First-principles data

Compound	Space group	Functional	Result
SnBa2CsS4Cl	I4/mcm	r2SCAN+rVV10	rms displacement along one axis at 0 K (Cs) 0.047 Å; rms displacement along one axis at 0 K (Ba) 0.041 Å; rms displacement along one axis at 0 K (Sn) 0.038 Å; rms displacement along one axis at 0 K (S) 0.060 Å; rms displacement along one axis at 0 K (Cl) 0.062 Å
Mg2Ga2Te2S3	P-3m1	r2SCAN+rVV10	rms displacement along one axis at 0 K (Mg) 0.064 Å; rms displacement along one axis at 0 K (Ga) 0.045 Å; rms displacement along one axis at 0 K (Te) 0.040 Å; rms displacement along one axis at 0 K (S) 0.055 Å
Na2MgSn intermetallic	P63/mmc	DFT (r2SCAN)	rms displacement along one axis at 0 K (Na) 0.077 Å; rms displacement along one axis at 0 K (Mg) 0.067 Å; rms displacement along one axis at 0 K (Sn) 0.043 Å
AgHg2InTe4	I-42m	r2SCAN+rVV10	rms displacement along one axis at 0 K (Ag) 0.055 Å; rms displacement along one axis at 0 K (Hg) 0.049 Å; rms displacement along one axis at 0 K (In) 0.045 Å; rms displacement along one axis at 0 K (Te) 0.043 Å
pyrochlore-type indium disilicate	-	DFT (r2SCAN)	rms displacement along one axis at 0 K (In) 0.036 Å; rms displacement along one axis at 0 K (Si) 0.039 Å; rms displacement along one axis at 0 K (O) 0.050 Å
hexagonal ditantalum nitride	P-31m	DFT (r2SCAN)	rms displacement along one axis at 0 K (Ta) 0.026 Å; rms displacement along one axis at 0 K (N) 0.047 Å
ZnBeTe2 (zinc beryllium telluride)	Cm	r2SCAN+rVV10	rms displacement along one axis at 0 K (Zn) 0.048 Å; rms displacement along one axis at 0 K (Be) 0.072 Å; rms displacement along one axis at 0 K (Te) 0.038 Å
MgSbAsO6	P-31c	DFT (r2SCAN)	rms displacement along one axis at 0 K (Mg) 0.054 Å; rms displacement along one axis at 0 K (Sb) 0.029 Å; rms displacement along one axis at 0 K (As) 0.032 Å; rms displacement along one axis at 0 K (O) 0.051 Å
orthorhombic Zn2BaAs2	-	DFT (r2SCAN)	rms displacement along one axis at 0 K (Ba) 0.041 Å; rms displacement along one axis at 0 K (Zn) 0.048 Å; rms displacement along one axis at 0 K (As) 0.042 Å
HfTi5N5	C2/m	DFT (r2SCAN)	rms displacement along one axis at 0 K (Hf) 0.026 Å; rms displacement along one axis at 0 K (Ti) 0.039 Å; rms displacement along one axis at 0 K (N) 0.049 Å
Sn5Se7	C2/m	r2SCAN+rVV10	rms displacement along one axis at 0 K (Sn) 0.046 Å; rms displacement along one axis at 0 K (Se) 0.048 Å
Zn2SnGeP4	I-4	DFT (r2SCAN)	rms displacement along one axis at 0 K (Zn) 0.046 Å; rms displacement along one axis at 0 K (Sn) 0.037 Å; rms displacement along one axis at 0 K (Ge) 0.040 Å; rms displacement along one axis at 0 K (P) 0.048 Å